Calculated properties

Q: What does r²SCAN give for rhombohedral Al$_2$CuNi$_4$TaZn$_2$ (R$\bar{3}$m, no. 166)?
A: The formation energy is -0.38 eV per atom.

Q: What does r2SCAN+rVV10 give for monoclinic As$_4$FeOY$_4$ (P2$_1$/m, no. 11) (remark: the magnetic order is undecided)?
A: The largest atomic moment is 3.01 μB, the magnetisation is 0.00 T, the size of the spin polarisation at Fermi level is 0.00 % and the lead of parallel spins over the best other order is -63 meV per magnetic atom.

Q: What does r²SCAN give for monoclinic Hf$_4$In$_5$Mn$_2$ (P2/m, no. 10)?
A: The shear modulus is 55 GPa and the Young's modulus is 138 GPa.

Task: estimate the r²SCAN result for tetragonal Dy$_2$Eu$_3$Si$_3$ (I4/m, no. 87).
Answer: formation energy -0.66 eV per atom

Task: estimate the r2SCAN+U result for monoclinic Cr$_4$Cu$_8$Ge$_7$O$_{24}$ (P2/m, no. 10).
Answer: formation energy -1.60 eV per atom

Q: What does PBEsol give for tetragonal C$_3$Cr$_2$Mn$_3$Ti$_3$ (P4/mmm, no. 123) (remark: the magnetic order is undecided)?
A: The magnetic moment is 0.14 μB per atom.

Q: What does r2SCANh give for tetragonal AgBI$_4$ (I$\bar{4}$, no. 82)?
A: The magnetic moment is 0.00 μB per atom.

Q: What does r²SCAN give for cubic NaSbSr (F$\bar{4}$3m, no. 216)?
A: The magnetic moment is 0.00 μB per atom.

Q: What does r²SCAN give for rhombohedral germanium (R$\bar{3}$c, no. 167)?
A: The magnetic moment is 0.00 μB per atom.

Task: estimate the r2SCAN+rVV10 result for Ta2Ni7Se (P4/nmm).
Answer: density 10.89 g/cm³, energy above competing phases 10 meV/atom, cohesive energy 5.72 eV/atom and states at Fermi level 0.46 per eV per atom

Task: estimate the r2SCAN+rVV10 result for trigonal Cu$_3$Sb$_2$ (P3, no. 143) (spin polarisation off).
Answer: density 7.63 g/cm³, cohesive energy 3.52 eV/atom and states at Fermi level 0.309 per eV per atom

Task: estimate the r²SCAN result for monoclinic Cu$_2$O$_3$Si (C2, no. 5).
Answer: density 4.29 g/cm³ and cohesive energy 5.22 eV/atom

Q: What does r2SCAN+rVV10 give for SmBe2ScS5 (Cm)?
A: The volume is 18.1 Å³ per atom.

Q: What does r2SCAN+rVV10 give for hexagonal Mn$_2$Nb$_9$S$_6$ (P$\bar{6}$2m, no. 189)?
A: The shear modulus is 55 GPa and the Young's modulus is 143 GPa.

Q: What does r²SCAN give for a (110)-oriented surface of tetragonal Cu$_2$Mn$_3$ (I4/mmm, no. 139)?
A: The work function is 4.80 eV.

Q: What does r²SCAN give for hexagonal CuFe$_3$Nb$_2$ (P6$_3$/mmc, no. 194)?
A: The density is 8.56 g/cm³, the cohesive energy is 5.13 eV/atom and the states at Fermi level is 0.834 per eV per atom.

Task: estimate the harmonic phonons (r2SCAN+U+rVV10, with PBEsol+U's Born charges) result for triclinic Mn$_3$O$_{12}$Si$_4$ (P$\bar{1}$, no. 2).
Answer: lowest optical phonon at Γ (negative if imaginary) by r2SCAN+U 95 cm⁻¹, highest phonon at Γ without the LO shift by r2SCAN+U 1125 cm⁻¹, lowest phonon among the waves that double the cell (negative if imaginary) by r2SCAN+U 17 cm⁻¹, most imaginary phonon (negative, or 0 if there is none) by r2SCAN+U 0 cm⁻¹, top of the phonon spectrum by r2SCAN+U 1187 cm⁻¹ and mean phonon frequency by r2SCAN+U 491 cm⁻¹

Task: estimate the r²SCAN result for rhombohedral Ga$_2$S$_2$Th$_3$ (R$\bar{3}$m, no. 166).
Answer: magnetic moment 0.00 μB per atom

Task: estimate the r²SCAN result for monoclinic Se$_3$Ta$_2$ (P2$_1$/m, no. 11).
Answer: formation energy -0.85 eV per atom

Task: estimate the r²SCAN result for orthorhombic AgErSi$_3$Sr (Fmmm, no. 69).
Answer: density 5.81 g/cm³, energy above competing phases 41 meV/atom and states at Fermi level 0.42 per eV per atom

Task: estimate the r2SCAN+rVV10 result for PtSi2As4 (P-1).
Answer: volume 21.6 Å³ per atom

Q: What does r2SCAN+U give for tetragonal GeMnO$_4$ (I4$_1$md, no. 109)?
A: The largest atomic moment is 2.58 μB, the magnetisation is 0.00 T and the lead of parallel spins over the best other order is -14 meV per magnetic atom.

Task: estimate the r²SCAN result for orthorhombic Li$_6$SiTi (Cmcm, no. 63).
Answer: magnetic moment 0.00 μB per atom

Q: What does r2SCAN+rVV10 give for trigonal SnTe$_3$ (P$\bar{3}$m1, no. 164)?
A: The magnetic moment is 0.00 μB per atom.

Task: estimate the r2SCAN+U result for monoclinic Mg$_3$O$_8$Ti$_3$ (C2/c, no. 15).
Answer: shear modulus 73 GPa and Young's modulus 190 GPa

Task: estimate the HSE06 result for Cu3NiO6 (R3).
Answer: calculated least direct gap 1.06 eV and density 6.20 g/cm³

Q: What does r²SCAN give for cubic Al$_4$FeNi$_3$ (Im$\bar{3}$m, no. 229)?
A: The largest atomic moment is 1.68 μB, the magnetisation is 0.19 T, the size of the spin polarisation at Fermi level is 50 % and the lead of parallel spins over the best other order is 29 meV per magnetic atom.

Q: What does r²SCAN give for tetragonal Al$_2$Ga$_5$Mn$_9$ (P4/mmm, no. 123)?
A: The bulk modulus is 83 GPa.

Q: What does r²SCAN give for tetragonal Hg$_4$NiPd$_5$ (P4/m, no. 83)?
A: The density is 13.93 g/cm³, the energy above competing phases is 51 meV/atom, the cohesive energy is 2.85 eV/atom and the states at Fermi level is 0.38 per eV per atom.

Task: estimate the r2SCAN+rVV10 result for tetragonal AgHg$_2$Te$_4$Tl (I$\bar{4}$2m, no. 121).
Answer: bulk modulus 42 GPa

Task: estimate the r2SCAN+rVV10 result for orthorhombic Ag$_2$Se$_3$Si (Cmc2$_1$, no. 36) (spin polarisation off).
Answer: volume 24.2 Å³ per atom

Q: What does r²SCAN give for a (10$\bar{1}$4)-oriented surface of rhombohedral Co$_2$Fe$_5$ (R$\bar{3}$m, no. 166)?
A: The work function is 4.12 eV.